DFT results

Compound & Space group & Case & Functional & Electron affinity [eV] \\
\hline
ZrCuSiAs-type LaMnAsO & P4/nmm & (100) surface, ending in LaMnAsO over LaMnAsO, from the bulk band edges & DFT-r2SCAN & 2.62 \\